At the MACE-MPA-0 (machine-learned potential) level, the (001) facet of Cu1 Ni3 Sn2 in Immm (19.1 Å thick layer) shows a surface energy of 0.83 J/m2.
At the PBE level, Ba2 Co2 Mg3 Zr2 in P2/m shows a density of states within about 0.4 eV of the Fermi level of 0.874 states/eV per atom.